DFT results

When B4MoSi (space group P6/mmm) is calculated with MACE-MPA-0 (machine-learned potential), the second-order elastic constant C44 is 1.77 GPa, the VRH Poisson's ratio is 0.374, the longitudinal sound velocity vl (polycrystalline) is 7.237 km/s, the aggregate shear-wave velocity VS is 3.248 km/s and the Debye temperature derived from elastic moduli is 514.1 K.
We ran MACE-MPA-0 (machine-learned potential) on Al2BInSb4 (space group R3m) and found that its second-order elastic constant C44 is 18.21 GPa, its VRH Poisson's ratio is 0.328, its hardness (Vickers, empirical estimate) is 3.077 GPa, its longitudinal sound velocity vl (polycrystalline) is 4.049 km/s, its aggregate shear-wave velocity VS is 2.050 km/s and its Debye temperature derived from elastic moduli is 223.9 K.
We ran PET-OMat-S (machine-learned potential) on LiAgIn2S4 (space group I-4) and found that its second-order elastic constant C44 is 24.16 GPa, its VRH Poisson's ratio is 0.326, its longitudinal sound velocity vl (polycrystalline) is 4.019 km/s, its aggregate shear-wave velocity VS is 2.044 km/s and its Debye temperature derived from elastic moduli is 235.5 K.
We ran MACE-MPA-0 (machine-learned potential) on Ge3SiV8 (space group P422) and found that its second-order elastic constant C44 is 76.70 GPa, its VRH Poisson's ratio is 0.325, its longitudinal sound velocity vl (polycrystalline) is 5.796 km/s, its aggregate shear-wave velocity VS is 2.955 km/s and its Debye temperature derived from elastic moduli is 411.9 K.
We ran DFT-r2SCAN on Co4FeZn3 (space group P4/mmm) (remark: doubtful) and found that its second-order elastic constant C44 is 128.7 GPa, its VRH Poisson's ratio is 0.329, its longitudinal sound velocity vl (polycrystalline) is 5.180 km/s, its aggregate shear-wave velocity VS is 2.615 km/s and its Debye temperature derived from elastic moduli is 384.4 K.
We ran PET-OMat-S (machine-learned potential) on AlGaInN3 (space group P63mc) and found that its second-order elastic constant C44 is 73.77 GPa, its VRH Poisson's ratio is 0.263, its hardness (Vickers, empirical estimate) is 13.02 GPa, its longitudinal sound velocity vl (polycrystalline) is 6.976 km/s, its aggregate shear-wave velocity VS is 3.958 km/s and its Debye temperature derived from elastic moduli is 560.8 K.
We ran MACE-MPA-0 (machine-learned potential) on La3S6Y (space group P3m1) and found that its second-order elastic constant C44 is 35.31 GPa, its VRH Poisson's ratio is 0.373, its longitudinal sound velocity vl (polycrystalline) is 4.327 km/s, its aggregate shear-wave velocity VS is 1.947 km/s and its Debye temperature derived from elastic moduli is 220.1 K.
We ran PET-OMat-S (machine-learned potential) on MgNiSc (space group I4mm) and found that its second-order elastic constant C44 is 42.51 GPa, its VRH Poisson's ratio is 0.292, its longitudinal sound velocity vl (polycrystalline) is 5.027 km/s, its aggregate shear-wave velocity VS is 2.725 km/s and its Debye temperature derived from elastic moduli is 345.8 K.
We ran PET-OMAD-S (machine-learned potential) on Al6AuLa (space group P4/mmm) and found that its second-order elastic constant C44 is 31.36 GPa, its VRH Poisson's ratio is 0.335, its longitudinal sound velocity vl (polycrystalline) is 4.690 km/s, its aggregate shear-wave velocity VS is 2.339 km/s and its Debye temperature derived from elastic moduli is 289.4 K.
We ran SevenNet-l3i5+D3(BJ) (machine-learned potential) on NaLiCdTiO4 (space group I-4) and found that its second-order elastic constant C44 is 37.97 GPa, its maximum phonon frequency at Γ (simulation cell) is 717.9 1/cm, its VRH Poisson's ratio is 0.353, its longitudinal sound velocity vl (polycrystalline) is 5.010 km/s, its aggregate shear-wave velocity VS is 2.390 km/s and its Debye temperature derived from elastic moduli is 336.5 K.
When AlMo4Ru3 (space group P4/mmm) is calculated with PET-OMAD-S (machine-learned potential), the second-order elastic constant C44 is 139.7 GPa, the VRH Poisson's ratio is 0.327, the longitudinal sound velocity vl (polycrystalline) is 6.014 km/s, the aggregate shear-wave velocity VS is 3.053 km/s and the Debye temperature derived from elastic moduli is 418.1 K.
We ran MACE-MPA-0+D3(BJ) (machine-learned potential) on Mg2CdZn3Se6 (space group P3m1) and found that its second-order elastic constant C44 is 13.76 GPa, its VRH Poisson's ratio is 0.352, its longitudinal sound velocity vl (polycrystalline) is 4.127 km/s, its aggregate shear-wave velocity VS is 1.972 km/s and its Debye temperature derived from elastic moduli is 226.1 K.
When CaLaSe2 (space group P4/mmm) is calculated with MACE-MPA-0 (machine-learned potential), the second-order elastic constant C44 is 23.55 GPa, the VRH Poisson's ratio is 0.245, the longitudinal sound velocity vl (polycrystalline) is 4.447 km/s, the aggregate shear-wave velocity VS is 2.583 km/s and the Debye temperature derived from elastic moduli is 282.8 K.
When As4CdGe2Mg (space group I-4) is calculated with PET-OMat-S (machine-learned potential), the second-order elastic constant C44 is 33.62 GPa, the VRH Poisson's ratio is 0.280, the longitudinal sound velocity vl (polycrystalline) is 4.265 km/s, the aggregate shear-wave velocity VS is 2.359 km/s and the Debye temperature derived from elastic moduli is 264.3 K.
We ran SevenNet-l3i5+D3(BJ) (machine-learned potential) on AgF6NaTi (space group P312) and found that its second-order elastic constant C44 is 10.26 GPa, its VRH Poisson's ratio is 0.347, its longitudinal sound velocity vl (polycrystalline) is 3.542 km/s, its aggregate shear-wave velocity VS is 1.713 km/s and its Debye temperature derived from elastic moduli is 233.8 K.
We ran DFT-PBEsol on AuLaO (space group P4/nmm) and found that its second-order elastic constant C44 is 10.54 GPa, its VRH Poisson's ratio is 0.375, its longitudinal sound velocity vl (polycrystalline) is 3.414 km/s, its aggregate shear-wave velocity VS is 1.528 km/s and its Debye temperature derived from elastic moduli is 189.3 K.
When Sr2InO4 (space group I4/mmm) is calculated with SevenNet-0 (machine-learned potential), the second-order elastic constant C44 is 34.86 GPa, the VRH Poisson's ratio is 0.316, the longitudinal sound velocity vl (polycrystalline) is 5.538 km/s, the aggregate shear-wave velocity VS is 2.873 km/s and the Debye temperature derived from elastic moduli is 379.5 K.
When AsBIn3Sb3 (space group R3m) is calculated with MACE-MPA-0 (machine-learned potential), the second-order elastic constant C44 is 15.55 GPa, the VRH Poisson's ratio is 0.343, the hardness (Vickers, empirical estimate) is 2.582 GPa, the longitudinal sound velocity vl (polycrystalline) is 3.613 km/s, the aggregate shear-wave velocity VS is 1.765 km/s and the Debye temperature derived from elastic moduli is 189.8 K.
We ran SevenNet-0 (machine-learned potential) on PPdSr (space group P-6m2) and found that its second-order elastic constant C44 is 15.36 GPa, its VRH Poisson's ratio is 0.376, its longitudinal sound velocity vl (polycrystalline) is 4.212 km/s, its aggregate shear-wave velocity VS is 1.877 km/s and its Debye temperature derived from elastic moduli is 224.1 K.
We ran MACE-MPA-0 (machine-learned potential) on Ba2Mg2OP2 (space group I4/mmm) and found that its second-order elastic constant C44 is 26.06 GPa, its VRH Poisson's ratio is 0.225, its longitudinal sound velocity vl (polycrystalline) is 4.625 km/s, its aggregate shear-wave velocity VS is 2.755 km/s and its Debye temperature derived from elastic moduli is 323.0 K.
We ran DFT-HSE06 on CoInMnNi (space group F-43m) and found that its second-order elastic constant C44 is 93.62 GPa, its highest spin magnetic moment among all atomic sites is 4.146 Bohr magnetons, its VRH Poisson's ratio is 0.252, its longitudinal sound velocity vl (polycrystalline) is 4.844 km/s, its aggregate shear-wave velocity VS is 2.791 km/s and its Debye temperature derived from elastic moduli is 379.8 K.
When B2MoW2 (space group P4/mbm) is calculated with SevenNet-0 (machine-learned potential), the second-order elastic constant C44 is 72.97 GPa, the VRH Poisson's ratio is 0.404, the longitudinal sound velocity vl (polycrystalline) is 5.237 km/s, the aggregate shear-wave velocity VS is 2.099 km/s and the Debye temperature derived from elastic moduli is 312.4 K.
We ran PET-MAD-S 1.6 (machine-learned potential) on In3B2As5 (space group I-4m2) and found that its second-order elastic constant C44 is 45.30 GPa, its VRH Poisson's ratio is 0.276, its hardness (Vickers, empirical estimate) is 6.093 GPa, its longitudinal sound velocity vl (polycrystalline) is 4.803 km/s, its aggregate shear-wave velocity VS is 2.671 km/s and its Debye temperature derived from elastic moduli is 317.3 K.
We ran GFN1-xTB (tight binding) on Ga4Al2P3As3 (space group P-4m2) and found that its second-order elastic constant C44 is 37.69 GPa, its VRH Poisson's ratio is 0.263, its hardness (Vickers, empirical estimate) is 4.764 GPa, its longitudinal sound velocity vl (polycrystalline) is 4.954 km/s, its aggregate shear-wave velocity VS is 2.811 km/s and its Debye temperature derived from elastic moduli is 329.4 K.